[r²SCAN+D3(BJ)] BiTlSe3 (space group R3m): volume = 27.8 Å³/atom